First-principles data

Compound, Symmetry, Case, Theory, Formation energy of the dopant with the Fermi level at midgap [eV]
ordered Mg0.8Cd0.2Se, #156, Li dopant on a Mg site, "the study of a defect (r²SCAN+rVV10, against HSE06's band edges, with one trapped carrier's self-interaction removed)", 0.06